{"formula": "HoMg (110)/Y2O3 (110) interface", "xc": "r2SCAN+rVV10", "minimum atom–atom distance between film and substrate [Å]": 2.14, "interface dipole (ID) [eV]": 2.64}
{"formula": "NaInS2 (10-14)/SrBi2Ta2O9 (100) interface", "xc": "r2SCAN+rVV10", "minimum atom–atom distance between film and substrate [Å]": 2.19, "interface dipole (ID) [eV]": -1.35}
{"formula": "BaO (100)/SrBi2Ta2O9 (100) interface", "xc": "r2SCAN+rVV10", "minimum atom–atom distance between film and substrate [Å]": 2.18, "interface dipole (ID) [eV]": -3.49}
{"formula": "Y2BiO2 (101)/Ta2O5 (100) interface", "xc": "r2SCAN+rVV10", "minimum atom–atom distance between film and substrate [Å]": 1.88, "interface dipole (ID) [eV]": -2.38}
{"formula": "Hf5Te4 (110)/HfS3 (001) interface", "xc": "r2SCAN+rVV10", "minimum atom–atom distance between film and substrate [Å]": 2.49, "interface dipole (ID) [eV]": -1.16}
{"formula": "Ta2B (001)/LaOF (001) interface", "xc": "r2SCAN+rVV10", "minimum atom–atom distance between film and substrate [Å]": 2.09, "interface dipole (ID) [eV]": 1.12}
{"formula": "YbSi2 (11-20)/RbLuSe2 (0001) interface", "xc": "r2SCAN+rVV10", "minimum atom–atom distance between film and substrate [Å]": 3.58, "interface dipole (ID) [eV]": 2.38}
{"formula": "C2/m NbAs2(10-1) on Pbcn CaB2O4(101)", "xc": "r2SCAN+rVV10", "minimum atom–atom distance between film and substrate [Å]": 1.94, "interface dipole (ID) [eV]": 0.83}
{"formula": "Bi4Se3 (0001)/TaON (100) interface", "xc": "r2SCAN+rVV10", "minimum atom–atom distance between film and substrate [Å]": 2.85, "interface dipole (ID) [eV]": -0.76}
{"formula": "PdSi (011)/SrNb2O6 (101) interface", "xc": "r2SCAN+rVV10", "minimum atom–atom distance between film and substrate [Å]": 1.65, "interface dipole (ID) [eV]": 0.71}
{"formula": "ScGe2 (010)/VS4 (11-1) interface", "xc": "r2SCAN+rVV10", "minimum atom–atom distance between film and substrate [Å]": 2.37, "interface dipole (ID) [eV]": -1.62}
{"formula": "Pd13Te3 (111)/GeSe (100) interface", "xc": "r2SCAN+rVV10", "minimum atom–atom distance between film and substrate [Å]": 2.37, "interface dipole (ID) [eV]": 0.24}
{"formula": "PaN (111)/MgO (100) interface", "xc": "r2SCAN+rVV10", "minimum atom–atom distance between film and substrate [Å]": 2.62, "interface dipole (ID) [eV]": 1.93}
{"formula": "TiAl (101)/Te2O5 (10-1) interface", "xc": "r2SCAN+rVV10", "minimum atom–atom distance between film and substrate [Å]": 1.74, "interface dipole (ID) [eV]": -1.84}
{"formula": "hexagonal NbN (10-10)/La2O2Se (01-11) interface", "xc": "r2SCAN+rVV10", "minimum atom–atom distance between film and substrate [Å]": 1.92, "interface dipole (ID) [eV]": 2.13}
{"formula": "I4/mcm Ta2Ni(101) on P-3m1 Mg3Nb6O11(10-10)", "xc": "r2SCAN+rVV10", "minimum atom–atom distance between film and substrate [Å]": 1.90, "interface dipole (ID) [eV]": 0.66}